Compound	System	Functional	Zero-point correction to the activation barrier (from the adsorbed state) [eV]	Zero-point correction to the transition-state energy (relative to the separated reactants) [eV]	Zero-point correction to the co-adsorption energy of both molecules before reaction [eV]	Zero-point correction to the reaction energy (from the separated reactants to the separated products) [eV]
α-cristobalite SiO2(101) with 4.9 single silanols per nm²	reaction O-VCl3* + H2O + H2O → O-VCl2(OH)* + HCl + H2O (co-reactant's ligand exchange; following O-H* + VCl4 → O-VCl3* + HCl; the grafted V is bonded to one O and one OH of the surface), 1.63 nm² cell	r2SCAN+rVV10	-0.14	0.07	0.21	-0.05